crystal	space group	case	method	remark	result
GaAlSb2	P-4m2	Ru on Ga's site, an ordered alloy	r2SCAN+rVV10 with HSE06 band edges	unreliable, as a larger cell changes the relaxation energy greatly	relaxation energy (hole capture at charge 0) 0.17 eV; mean phonon energy (hole capture at charge 0) 16 meV
fluorinated m-HfO$_{2}$($\bar{1}$11) (18.3 F/nm²)	-	one impact of a neutral 25 eV Cl atom, 0° incidence, line of flight 1.14 Å from F located 1.0 Å above the top and 1.30 Å from Hf located 0.5 Å under the top, surface temperature 0 K	r2SCAN	not checked against measurements; one trajectory, not a mean; too near zero to tell its sign	lasting energy change (of the relaxed slab and whatever left it, at rest, over the untouched slab and the free projectile) -0.01 eV